Simulation summary

[r2SCAN with semicore states] amorphous indium zinc oxide with an atomic In:Zn ratio of 2:1, In atom (bonded to 6 O at 2.08 to 2.56 Å), melt-quench model no. 1, without defects (remark: such values missed their lab check, which had only other elements; a learned potential made the glass; the sign means little, as η is near 1): quadrupole coupling C_Q of ¹¹⁵In = 232 MHz
[r2SCAN on r2SCAN+rVV10 geometries] OH- and H-passivated Si(100)-2×1 (one of each per dimer, OH lining one side of the row and H the other), C atom (in C12H33HfN4; bonded to 3 H and N; one of 4 alike) of reacted Hf(NEtMe)4 (turned into C12H33HfN4 (with H from the slab, on O)), 0.42 nm⁻² coverage (remark: other products may be lower): Bader charge of C (ground state) = 0.32 e, Bader charge of C (with the core hole, counting its charge) = -0.80 e, adsorbate's gain of Bader electrons with the core hole (which overstates the charge transfer) = 0.10, range of the initial-state C 1s shifts over the like atoms (highest less lowest) = 0.65 eV
[hybrid DFT (HSE06)] gallium(III) arsenide, complex formed by a N-for-As substitution and a vacant Ga site (NAs–VGa), charge -2, spin 1/2, about C1 symmetry, nucleus: Ga with 4 As at 2.46 to 2.50 Å, 2.47 Å from the atom with the most spin (remark: the isotropic part lacks core polarization): isotropic ⁶⁹Ga hyperfine coupling a = 24.1 MHz, axial ⁶⁹Ga hyperfine coupling b (A∥ = a + 2b) = 11.0 MHz
[HSE06 ΔSCF on r2SCAN+rVV10 geometries] bare α-Al2O3(0001), surface Al atom (bonded to 3 O, and to C of the adsorbate; 0.4 Å above the adsorbate-free surface's top heavy atom; one of 3 alike) beside intact adsorbed AlMe3, coverage 0.73 per nm² (remark: its lab check passed, but had no case like this; its calibration, in a metal, may not carry over; at best metastable, as a reacted form is lower): core-level Al 2p3/2 binding energy (from the vacuum level of the adsorbate-free surface, calibrated to one measured line) = 78.84 eV
[B3LYP-D4/C-PCM] the first transition state in the aqueous cleavage of the Si-O bond of Si(OSiH3)F2-OSiH3 (a cluster model of SiO2) by HCl, 3 further explicit waters, etchant at 1 mol/L, its parts already together, associative path; at this point: Si-O forms: Si-O distance (bond to the leaving group) = 1.623 Å, magnitude of the imaginary frequency = 161 cm-1, Si-O distance (forming bond) = 2.287 Å, angle between the forming bond and the bond to the leaving group = 85 degrees
[r2SCAN+rVV10] Ru(0001) slab with an ordered (2×2) overlayer of O adatoms in threefold hcp positions (¼ monolayer), C atom (bonded to 3 H and N; 1.5 Å above the adsorbate-free surface's top heavy atom) of intact adsorbed Sn(NMe2)4, 0.99 nm⁻² coverage (remark: at best metastable, as a reacted form is lower; a bond of the surface opens): shortest bond length C-H = 1.09 Å, longest bond length C-H = 1.11 Å, bond length C-N = 1.46 Å
[LAK + Boltzmann transport with a constant mean free path] tetragonal Sn7Ir5 (space group I4mm, no. 107), structure optimized with r2SCAN (remark: the same calculation in r2SCAN missed its lab check): ordinary weak-field Hall coefficient at 295 K (negative if electron-like) (field along a) = 15.1 ×10⁻¹⁰ m³/C, ordinary weak-field Hall coefficient at 295 K (negative if electron-like) (field along c) = 12.2 ×10⁻¹⁰ m³/C, ordinary weak-field Hall coefficient at 295 K (negative if electron-like) (averaged over directions) = 14.1 ×10⁻¹⁰ m³/C
[r2SCAN+rVV10] rutile TiO2 with 1 Al for Ti and 1 F for O in 8 formula units, lowest arrangement found, (101) film clamped to the lattice of SnO2, space group P1, the ideal rutile cell's axes (remark: not checked against measurements; for one orientation of the dopants; the cell is polar, so this may be a frozen ferroelectric's response; undoped rutile TiO2 comes out much too soft; includes local shifts around the defects): ionic polarization from formal charges = 22.6 μC/cm²
[PBE0-D3(BJ)//ωB97X-D3(BJ)] gas-phase dipolar dissociation e⁻ + Ni(CO)4 → Ni(CO)3⁻ + CO⁺ + e⁻ (remark: not checked against measurements): thermochemical threshold energy at 0 K = 13.91 eV
[scalar-relativistic CCSD(T)] Ge–Tc pair (neutral atoms, isolated), most stable electronic state found, E = 0 for the dissociated atoms (remark: not checked against measurements; less sure, as one determinant describes the pair poorly): interaction energy (1.2 Å apart) = 61.91 eV
[LAK on r2SCAN geometries] InGaZnO4 (amorphous, low density, 5.24 g/cm³), O atom (bonded to 4 In at 2.11 to 2.38 Å), melt-quench model no. 2, without defects (remark: such values missed their lab check; a learned potential made the glass): quadrupole coupling C_Q of ¹⁷O = 2.45 MHz
[DFT (LDA)] rutile TiO2 with 1 Sn for Ti in 8 formula units, (001) film at -2% biaxial strain, space group Immm, the ideal rutile cell's axes a ≤ b, single domain at 0 K and fixed strain (remark: the same calculation in r2SCAN+rVV10 missed its lab check; functionals disagree over twofold along one direction; functionals give different space groups; undoped rutile TiO2 comes out much too soft): mean static permittivity = 190, static permittivity normal to the film = 157, static permittivity along a = 206, static permittivity along b = 206, static permittivity along c = 157